With DFT-PBE, we obtain for a (110)-oriented Fe2NiSi surface (F-43m) (5.9-Å-thick slab) a workfunction of 4.58 eV. With DFT-PBEsol, we obtain for a (10-10)-oriented Li5Mg surface (P-62m) (13.7-Å-thick slab) a workfunction of 2.99 eV.